Computed values

a free-standing (011) film of 8 cation layers cut from polar orthorhombic (Pca21) Hf0.5Zr0.5O2, polar axis c, Hf and Zr in alternate planes, with 1 H2O taken up on each face and 1 × (H⁺ taken off on the positive face and H⁺ added on the negative face) per 37 Å² cell by LDA on r2SCAN+rVV10 geometries (remark: not checked against measurements; the bare film is only metastable) → total adsorption energy E_ads of H2O per cell, referenced to the clean film (negative = exothermic) -4.917 eV